Simulation summary

hybrid DFT (HSE06) gives wurtzite AlN with Mg on 25% of the cation sites and Zr on 25% of the cation sites (stress-free, one quasi-random Al24Mg12Zr12N48 cell) (remark: this method missed its lab check) a theoretical VBM–CBM gap (counting any defect levels) of 2.96 eV.
HSE06 on r2SCAN+rVV10 geometries predicts that wurtzite ZnO with uncompensated vacancies on 6.25% of the O sites (stress-free, Zn48O45 cell, lowest unconstrained path found for polarization reversal in 48 formula units) has a theoretical VBM–CBM gap (at the transition state) of 3.00 eV.
DFT (PBEsol) predicts that the layered hexagonal polymorph of GaN (kept unbuckled) with scandium on 33.3% of all metal sites and every other basal plane left dopant-free (stress-free, Ga32Sc16N48 cell) (remark: the same calculation in HSE06 missed its lab check) has a theoretical VBM–CBM gap (counting any defect levels) of 0.83 eV.
HSE06 on r2SCAN+rVV10 geometries gives Hf₀.₅Zr₀.₅O₂:Ge (Pca2₁, Ge on 6.25% of cation sites) ((001) film at 0% biaxial strain, one quasi-random Hf15Zr15Ge2O64 cell, lowest unconstrained path found for polarization reversal in 32 formula units) a theoretical VBM–CBM gap (at the transition state) of 5.83 eV.
DFT (PBEsol) gives h-BN-like layered hexagonal ZnO (layers held flat) (stress-free) (remark: the same calculation in HSE06 missed its lab check) a theoretical VBM–CBM gap of 0.95 eV.
DFT (r2SCAN) predicts that GaN:Mg,Hf (4.17 and 4.17 cat%, respectively), layered hexagonal structure with the layers fixed flat (stress-free, one quasi-random Ga44Mg2Hf2N48 cell) (remark: the same calculation in HSE06 missed its lab check) has a theoretical VBM–CBM gap (counting any defect levels) of 1.83 eV.
DFT (PBEsol) predicts that cubic zinc-blende GaN with 8.33% of the cations substituted by Sr and 8.33% by Ti (stress-free, one quasi-random Ga40Sr4Ti4N48 cell) (remark: the same calculation in HSE06 missed its lab check) has a theoretical VBM–CBM gap (counting any defect levels) of 1.25 eV.
DFT (LDA) gives antipolar Pbca-HfO₂ with 6.25% of the host cations replaced by lanthanum and 6.25% by tantalum (stress-free, one quasi-random Hf28La2Ta2O64 cell) (remark: not checked against measurements) a theoretical VBM–CBM gap (counting any defect levels) of 3.57 eV.
HSE06 on r2SCAN+rVV10 geometries gives NaCl-type AlN with 16.7% Zn and 16.7% Zr substitution on the cation sublattice (stress-free, one quasi-random Al32Zn8Zr8N48 cell) (remark: this method missed its lab check) a theoretical VBM–CBM gap (counting any defect levels) of 2.46 eV.
DFT (LDA) predicts that tetragonal (P42/nmc) Hf0.5Zr0.5O2 with Ta on 6.25% of the cation sites and N on 3.12% of the anion sites (stress-free, one quasi-random Hf15Zr15Ta2O62N2 cell) (remark: not checked against measurements) has a theoretical VBM–CBM gap (counting any defect levels) of 3.69 eV.
HSE06 on r2SCAN+rVV10 geometries gives Y/Ta co-substituted Hf₀.₅Zr₀.₅O₂ (monoclinic, P21/c) with cation fractions of 3.12% and 3.12%, respectively (stress-free, one quasi-random Hf15Zr15YTaO64 cell) (remark: not checked against measurements) a theoretical VBM–CBM gap (counting any defect levels) of 5.22 eV.
HSE06 on r2SCAN+rVV10 geometries predicts that polar orthorhombic (Pca21) ZrO₂ with La on 12.5% of the cation sites and compensating vacancies on 3.12% of the O sites ((001) film at +2% biaxial strain, one quasi-random Zr28La4O62 cell) (remark: not checked against measurements; the polar phase is strongly distorted) has a theoretical VBM–CBM gap (counting any defect levels) of 5.21 eV.
HSE06 on r2SCAN+rVV10 geometries gives NaCl-type GaN with 4.17% Mg and 2.08% Nb substitution on the cation sublattice (stress-free, one quasi-random Ga45Mg2NbN48 cell) (remark: this method missed its lab check) a theoretical VBM–CBM gap (counting any defect levels) of 1.94 eV.
hybrid DFT (HSE06) gives w-GaN:Sc with Sc at 33.3% of cation sites (stress-free, one quasi-random Ga32Sc16N48 cell) (remark: this method missed its lab check) a theoretical VBM–CBM gap (counting any defect levels) of 3.72 eV.
HSE06 on r2SCAN+rVV10 geometries predicts that Ba-doped SrTiO₃ perovskite (3 Ba replacing Sr per 4 f.u.) (lowest arrangement found, (001) film at -3% biaxial strain, space group P4mm) (remark: not checked against measurements; for one orientation of the dopants) has a theoretical VBM–CBM gap of 3.44 eV.
DFT (r2SCAN) predicts that Pca21-phase HfO₂ in which Zr fills adjacent cation planes normal to a in turn, on 50% of the cation sites (stress-free, Hf16Zr16O64 cell) has a theoretical VBM–CBM gap (counting any defect levels) of 4.55 eV.
DFT (LDA) gives HfO₂ in the antipolar Pbca structure with a cation-site Ti doping level of 6.25% (clamped to the polar phase's (111) plane at -1% biaxial strain, in its own lowest orientation, one quasi-random Hf30Ti2O64 cell) (remark: not checked against measurements) a theoretical VBM–CBM gap (counting any defect levels) of 3.12 eV.
HSE06 on r2SCAN+rVV10 geometries predicts that the planar-constrained layered hexagonal phase of GaN with 2.08% of the cations replaced by Zn and 2.08% of the anions by O (stress-free, one quasi-random Ga47ZnN47O cell) (remark: this method missed its lab check) has a theoretical VBM–CBM gap (counting any defect levels) of 2.72 eV.
DFT (PBEsol) predicts that polar orthorhombic (Pca21) ZrO₂ with Ta on 6.25% of the cation sites and N on 3.12% of the anion sites (stress-free, one quasi-random Zr30Ta2O62N2 cell) (remark: not checked against measurements) has a theoretical VBM–CBM gap (counting any defect levels) of 3.38 eV.
HSE06 on r2SCAN+rVV10 geometries predicts that FE-phase ZrO₂ (Pca21) with [La] = 6.25% of cation sites, compensating [V_O] = 1.56% of O sites and the dopants filling consecutive cation c-planes one by one (stress-free, Zr30La2O63 cell, uniform polarization reversal with oxygen crossing the cation planes, through Pbcm) has a theoretical VBM–CBM gap (at the transition state) of 4.74 eV.
r2SCAN+rVV10 predicts that tetragonal (P42/nmc) ZrO2 (clamped to the polar phase's (001) plane at -3% biaxial strain, in its own lowest orientation) (remark: not checked against measurements) has a theoretical VBM–CBM gap of 4.60 eV.
HSE06 on r2SCAN+rVV10 geometries gives HfO₂:(Lu,Nb) in the polar Pca2₁ phase, on 6.25% and 6.25% of cation sites respectively (stress-free, one quasi-random Hf28Lu2Nb2O64 cell, uniform polarization reversal with the polar and spacer layers swapping roles) (remark: another path to the same state is lower) a theoretical VBM–CBM gap (at the transition state) of 5.09 eV.
HSE06 on r2SCAN+rVV10 geometries predicts that cubic zinc-blende AlN with 16.7% of the cations substituted by Zn and 16.7% by Hf (stress-free, one quasi-random Al32Zn8Hf8N48 cell) (remark: this method missed its lab check) has a theoretical VBM–CBM gap (counting any defect levels) of 3.07 eV.
hybrid DFT (HSE06) predicts that tetragonal (P42/nmc) HfO2 with Al on 12.5% of the cation sites and compensating vacancies on 3.12% of the O sites, with the dopants clustered on neighbouring sites (stress-free, Hf28Al4O62 cell) (remark: not checked against measurements; the tetragonal cell is distorted, and is tetragonal only on average) has a theoretical VBM–CBM gap (counting any defect levels) of 6.11 eV.